{"formula": "Li2AgNiCl6", "sg": "P1", "xc": "r²SCAN+U", "nearest neighbours (Ni–Cl) [Å]": 2.34, "nearest neighbours (Li–Cl) [Å]": 2.41, "nearest neighbours (Ag–Cl) [Å]": 2.47}
{"formula": "Na2HgMnBr6", "sg": "R3", "xc": "r²SCAN+U+rVV10", "energy of formation [eV per atom]": -1.2}
{"formula": "stranskiite (CuZn2(AsO4)2)", "xc": "r2SCAN", "mean electron mass [electron masses]": 18.00}
{"formula": "iron protactinium chloride FePa6Cl15", "sg": "I4/mmm, tetragonal", "xc": "r²SCAN+U+rVV10", "electron mass (along c) [m_e]": 2.3}
{"formula": "YSc3(BO3)4", "sg": "P-1, triclinic", "xc": "r2SCAN", "elastic constant (C11) [GPa]": 326, "elastic constant (C12) [GPa]": 91.6, "elastic constant (C13) [GPa]": 151, "elastic constant (C22) [GPa]": 237, "elastic constant (C23) [GPa]": 127, "elastic constant (C33) [GPa]": 260}
{"formula": "C13H15CdI2N5", "sg": "P-1, triclinic", "xc": "r²SCAN+rVV10", "electrons per atom (filled shells, Cd 4d)": 10, "band centre from the valence band top (filled shells, Cd 4d) [eV]": -7.35, "electrons per atom (filled shells, C 2p)": 2.8, "band centre from the valence band top (filled shells, C 2p) [eV]": -5.21, "electrons per atom (filled shells, N 2p)": 3.2, "band centre from the valence band top (filled shells, N 2p) [eV]": -5.31}
{"formula": "Mn4CoRu3 intermetallic", "sg": "P4/mmm, tetragonal", "xc": "r2SCAN", "colour CIELAB (L*)": 79, "colour CIELAB (a*)": 0.00, "colour CIELAB (b*)": -1, "colour CIELAB (C*)": 1}
{"formula": "CaCuGa intermetallic", "sg": "Imm2, orthorhombic", "xc": "r2SCAN", "states at the Fermi level [per eV per atom]": 0.40}
{"formula": "Pb2O(OH)I", "sg": "C2/m, monoclinic", "xc": "r²SCAN+rVV10", "distance to the next valence band [eV]": 0.04}
{"formula": "Rh2IrAl3 intermetallic", "sg": "P4/mmm, tetragonal", "xc": "r2SCAN", "states at the Fermi level per eV per atom of its element (Rh 4d)": 0.32, "states at the Fermi level per eV per atom of its element (Ir 5d)": 0.18, "states at the Fermi level per eV per atom of its element (Al 3p)": 0.11}
{"formula": "gallium titanium vanadium sulfide GaTi2V2S8", "sg": "Imm2, orthorhombic", "xc": "r2SCAN", "quadrupole coupling size (Ti) [MHz]": 11.6, "highest NQR line (Ti) [MHz]": 2.46, "field gradient Vzz (V) [×10²¹ V/m²]": -2.59, "field gradient's asymmetry (V)": 0.73, "quadrupole coupling size (V) [MHz]": 3.25, "highest NQR line (V) [MHz]": 0.658}
{"formula": "V3Rh2Ir3 intermetallic", "sg": "Immm, orthorhombic", "xc": "r2SCAN", "field gradient Vzz (Rh) [×10²¹ V/m²]": 1.03, "field gradient's asymmetry (Rh)": 0.98}
{"formula": "TiCo2Au intermetallic", "sg": "P4/mmm, tetragonal", "xc": "r2SCAN", "energy of formation [eV per atom]": -0.2}
{"formula": "C18H14N4O6Zn", "sg": "P-1, triclinic", "xc": "r²SCAN+rVV10", "electrons per atom (filled shells, N 2p)": 3.2, "band centre from the valence band top (filled shells, N 2p) [eV]": -5.10, "electrons per atom (filled shells, H 1s)": 0.6, "band centre from the valence band top (filled shells, H 1s) [eV]": -6.58}
{"formula": "CaY2Cu2AgIn3", "sg": "Amm2, orthorhombic", "xc": "r2SCAN", "mean Bader basin volume (Ca) [Å³]": 14.1, "mean Bader basin volume (Y) [Å³]": 16.9, "mean Bader basin volume (Cu) [Å³]": 23.6, "mean Bader basin volume (Ag) [Å³]": 22.9, "mean Bader basin volume (In) [Å³]": 26.8}
{"formula": "Ca2AuSn3 intermetallic", "sg": "Fmmm, orthorhombic", "xc": "r2SCAN", "energy of formation [eV per atom]": -0.6}